First-principles data

germanium (space group Fd-3m), ordered P-for-Ge substitution (1 per 16 Ge sites), charge-neutral Ge$_{15}$P cell with R3m symmetry by DFT-r2SCAN → lattice constant a$_{avg}$ expressed for the parent unit cell 5.682 Å